Calculated properties

At the r2SCAN+rVV10 level, CsAl5Sb4Te2 (space group I-4m2) shows a net spin moment of 0.0 μ_B/atom.